host In-O bond close to the interface of an amorphous HfO2 film on amorphous InGaZn4O7, 0.7 Å into the amorphous InGaZn4O7 from interface 2, total charge 0, reaction: among the atoms of In-O + HF, a step that breaks Ga-F, Zn-O, Zn-O, Zn-O, O-Hf, Hf-O, Hf-O and O-H and forms Zn-F, Zn-O, Zn-O, O-Hf, O-Hf, Hf-O, Hf-O and O-H / r2SCAN + transition-state theory with a kT/h prefactor (remark: one path at one site in one model; a more direct path may be much lower; an end point may not be fully relaxed; may include a change elsewhere in the stack; more than one step, with one saddle converged; not checked against measurements) / log10 of the zero-point-energy-corrected forward reaction frequency in Hz (s⁻¹) at 125 °C -0.5 / log10 of the zero-point-energy-corrected forward reaction frequency in Hz (s⁻¹) at 400 °C 5.2 / log10 of the reverse-reaction rate per second with zero-point vibrational energy correction, 125 °C 1.5 / log10 of the reverse-reaction rate per second with zero-point vibrational energy correction, 400 °C 6.4